First-principles data

compound & space group & theory & remark & result \\
\hline
1T-VSe2 & - & MN15-L & - & DOS within ~0.2 eV of EF 0.462 states/eV per atom; mean Fermi speed 1.835 10⁵ m/s; spin polarization near EF 82.09 %; highest spin magnetic moment among all atomic sites 1.608 μ_B \\
In2Ga4Sb5P & Cm & LAK & doubtful: it includes the strain energy of another functional's geometry & mixing energy relative to InGa2P3 and InGa2Sb3 in the Cmc21 structure 39.48 meV atom⁻¹ \\